DFT results

MoO3 (R-3) was studied in r2SCAN, where its shear modulus μ equals 9 GPa and its tensile modulus equals 26 GPa.
Within r2SCAN+rVV10, Rb2 Se2 Zn1 (No. 72) is found to have a shear modulus μ of 9 GPa and a tensile modulus of 25 GPa.